Calculated properties

formula; space group; theory; crystal density [g cm⁻³]; energy above the convex hull of competing phases [meV atom⁻¹]
Na15W4O20; P-1; r2SCANh; 4.86; 31